Simulation summary

formula	symmetry	method	atomic volume [Å³ per atom]
NaReSiO$_6$	P$\bar{1}$	r²SCAN	14.8
SrTiO2(TeO3)	P-1	r²SCAN	14.8